{"compound": "RbLaSe2", "space_group": "R-3m", "method": "HSE06", "theoretical band gap [eV]": 3.04}